crystal, space group, case, method, remark, result
gas-phase reaction Mo(vinyl)F5 → MoF5 + vinyl, -, -, a collision-limit estimate on ωB97M-V//PBE0-D3(BJ), not checked against measurements, upper limit of log10 k∞ (k∞ in s⁻¹) at 200 °C 6.1; upper limit of log10 k∞ (k∞ in s⁻¹) at 300 °C 8.5; upper limit of log10 k∞ (k∞ in s⁻¹) at 400 °C 10.2
"amorphous multicomponent oxide with In, Ga and Zn cations in a mole ratio of 1:3:2", -, "Ga atom (bonded to 4 O at 1.84 to 1.86 Å), defect-free, quenched sample 4", LAK on r2SCAN geometries, such values missed their lab check; a learned potential made the glass, ⁷¹Ga quadrupolar coupling constant C_Q 7.2 MHz
"SiOCH model surface of methylated a-SiO2 (2.8 Si-CH3/nm², 1.4 OH/nm²)", -, "reaction HCOOH → O2CH* + H* (by O-H scission, opening one of the surface's Si-O bonds), 1.45 nm² cell, gas at 10 Pa", transition-state theory on HSE06-D3(BJ)//r2SCAN+rVV10, r2SCAN+rVV10 missed its lab check on sticking probabilities; one patch of a glass that a learned potential made; the slab may have a lower form; with estimated vibrations, "log k (base 10, k in s⁻¹) for the surface reaction from the adsorbed state at 250 °C -5.1"
gas-phase DI channel e⁻ + HO2 → 2e⁻ + O2⁺ + H, -, parent molecule: hydroperoxyl radical, PBE0-D3(BJ)//ωB97X-D3(BJ), not checked against measurements, thermochemical onset at 0 K 14.31 eV
amorphous In-Ga-Zn oxide (In:Ga:Zn = 3:1:1), -, "O atom (bonded to 3 In at 2.05 to 2.14 Å), defect-free, quenched sample 3", HSE06 on r2SCAN geometries, such values missed their lab check; a learned potential made the glass, C_Q (e²qQ/h) of ¹⁷O 5.07 MHz
bromellite (BeO), -, "Li_i center, charge +1, no free-carrier scattering, averaged over directions", HSE06 (partly with r2SCAN force constants) + T-matrix and Boltzmann transport, the same calculation in r2SCAN missed its lab check on dopants that give free carriers; the defect's scattering is probably a little low, "κL at 300 K with 1 × 10¹⁷ defects/cm³ 382 W/(m K); κL at 300 K with 1 × 10¹⁸ defects/cm³ 379 W/(m K); lattice thermal conductivity at 300 K for a defect concentration of 1 × 10¹⁹ cm⁻³ 356 W/(m K); lattice thermal conductivity at 300 K for a defect concentration of 1 × 10²⁰ cm⁻³ 255 W/(m K); kL (300 K, defect conc. 1e21 cm⁻³) 135 W/(m K)"
EtCp(ads) + O(ads) → cyclo[C(CHCH3)CHCHCHCH](ads) + OH(ads) on Co(0001), -, -, rev-vdW-DF2, -, "carbon-hydrogen distance in the activated complex (bond being broken) 1.49 Å; H-O bond length in the transition state (forming bond) 1.22 Å; ν‡ (magnitude of the imaginary frequency, fixed slab) 1460 cm⁻¹; Bader charge on the adsorbate in the transition state (net) -1.31 e; ΔE_ZPE‡ for the forward reaction -0.18 eV"
the reaction Ta(NH2)Br3* → Ta(NH)Br3* + H* on N-terminated ε-TaN(10-11), -, -, rev-vdW-DF2, -, "nitrogen-hydrogen distance in the activated complex (bond being broken) 1.34 Å; ν‡ (magnitude of the imaginary frequency, fixed slab) 1208 cm⁻¹; Bader charge on the adsorbate in the transition state (net) -0.87 e; ΔE_ZPE‡ for the forward reaction -0.19 eV"
SiO2/Al0.25Ga0.75N (polar faces), -, Al atom (bonded to 1 O at 1.75 Å and 3 N at 1.90 to 1.93 Å; 0.8 Å into the Al0.25Ga0.75N from the interface at the metal face (0001) of Al0.25Ga0.75N) in a stack, PBEsol ΔSCF on HSE06 geometries, atoms' shifts narrowly missed their lab check; one small model of the interface; the frozen core made Al's shifts 12% off in test molecules, "aluminum 2p binding energy minus its average over the interior of the Al0.25Ga0.75N 0.00 eV; Al 2p XPS shift (initial-state part, referenced to the average peak position inside the Al0.25Ga0.75N) -0.26 eV; screening contribution to the Al 2p binding energy shift relative to the average in the Al0.25Ga0.75N interior 0.26 eV"
monoclinic HfO2, -, "In_Hf center, charge +1, spin 1, about C1 symmetry, nucleus: O with 3 Hf at 2.10 to 2.15 Å and 1 O at 2.32 Å, 5.04 Å from the atom with the most spin", HSE06, "a lower, rearranged state exists", integrated p spin density inside the atomic PAW sphere 0.283 electrons
isolated tantalum atom adsorbed on the graphene basal plane, -, -, GGA-PBEsol, the same calculation in r2SCAN+rVV10 missed its lab check on barriers, Ea for hopping along the fast-diffusion direction 0.755 eV
Sr2Rh, No. 225, r2SCAN structure, PBEsol + Boltzmann transport with a constant mean free path, the same calculation in r2SCAN missed its lab check; the lattice has imaginary phonons at 295 K in one or more functionals, weak-field ordinary Hall coefficient at 295 K -1.04 ×10⁻¹⁰ m³/C
excess K atom in non-crystalline MgSiO3, -, "charge +1, Fermi level at mid-gap, mean over cells' lowest sites", HSE06 on r2SCAN geometries, not checked against measurements; a learned potential made the glass; the glass settled further in some cells, solution energy relative to a free potassium atom -3.15 eV
reaction Ir(EtCp)(cod)(g) + 9/4 (CH3)3CNH2(g) → Ir(s) + 87/8 C2H4(g) + 9/4 HCN(g), -, "cod: 1,5-cyclooctadiene", optB88-vdW//rev-vdW-DF2, "this method missed its lab check, putting depositions too far uphill", ZPE-uncorrected reaction energy (electronic energies only) 10.92 eV; reaction Gibbs energy at 200 °C with all gaseous species at partial pressures of 1 bar 1.82 eV; reaction Gibbs energy at 300 °C with all gaseous species at partial pressures of 1 bar 0.14 eV; reaction Gibbs energy at 400 °C with all gaseous species at partial pressures of 1 bar -1.53 eV
gaseous GaMe(NMe3), -, name: methyl(trimethylamine)gallium, PBE0-D3(BJ)//ωB97X-D3(BJ), not checked against measurements, vertical ionization energy 6.73 eV; ionization energy (adiabatic) 6.27 eV
α-Al2O3(0001) hydroxylated to 15.3 bridge-bonded OH per nm², -, "ordered monolayer of the silanetriol C11H26O4Si (O-H* + R-Si(OH)3 → O-Si(OH)2R* + H2O, R = 11-hydroxyundecyl), 3.41 molecules per nm², 2 per cell", rev-vdW-DF2, this kind of calculation missed its lab check; the silanes aren't cross-linked, "height of the monolayer's topmost atom above that of the uncoated surface, excluding hydrogen atoms 12.4 Å"